Calculated properties

Formula, System, Functional, Remark, Result
TS geometry for migration of atomic boron into the NiSi(010) surface terminated by both Ni and Si, "axes b < a < c, 1.7 B atoms/nm², between its most stable site up to 2.15 Å deep and that 2.15 to 4.3 Å deep", rev-vdW-DF2, the saddle leads to a state with a displaced host atom, height of B above the clean surface's top atoms -2.60 Å; distance from B to the nearest Si 2.02 Å; distance from B to the nearest Ni 2.03 Å; Bader charge of B -0.79 e
subsurface B interstitial in Ti₅Si₃(0001) (Si/Ti termination), "2.1 B atoms/nm², most stable site up to 2.15 Å deep", rev-vdW-DF2, -, height of B above the clean surface's top atoms -1.28 Å; distance from B to the nearest Ti 2.16 Å; Bader charge of B -1.64 e